With RPBE//r2SCAN+rVV10, we obtain for the ligand transfer F* + PCl3 → Cl* + PFCl2, which hands Cl to a top Li atom (originally bonded to 5 F) on (100) LiF surface (periodic surface cell, 1.18 nm² in area) (remark: r2SCAN+rVV10 missed its lab check on barriers; the saddle covers only part of the step) an Ea from the adsorbed state of 1.47 eV and a transition state energy with respect to the separated reactants of 1.71 eV.
Calculations on an N atom (bonded to 6 Ti at 2.06 to 2.13 Å; 3.5 Å from the defect's centre; 2.1 Å into the electrode from the electrode's outer plane) at interstitial H (3.2 Å into the electrode from the electrode's outer plane) in a stack of a-HfO2 between two TiN(001) contacts with PBEsol ΔSCF on r2SCAN geometries (remark: atoms' shifts narrowly missed their lab check; one small model of the interface; the stack has a lower, rebuilt form) yield a N 1s CEBE (zero at EF, scale calibrated to one measured line) of 397.57 eV, a shift in the nitrogen 1s binding energy from its average in the interior of the electrode in the structure without the defect of 0.21 eV, a N 1s binding energy shift due to initial-state effects, relative to the line averaged over the electrode interior before the defect is introduced of 0.15 eV and a ΔEB(N 1s), final-state component, with zero at the mean line inside the electrode of the defect-free stack of 0.06 eV.